Simulation summary

r²SCAN gives InGaAs2 (P-42c) an average volume per atom of 25.5 Å³ per atom.

r2SCAN+rVV10 predicts that zinc diazide (C2) has an average volume per atom of 13.5 Å³ per atom.

r²SCAN gives CsLa4Ni9ZnGe10 (I-4m2) an average volume per atom of 18.9 Å³ per atom.

r²SCAN gives NaCa2YO4 (I41/amd) an average volume per atom of 13.7 Å³ per atom.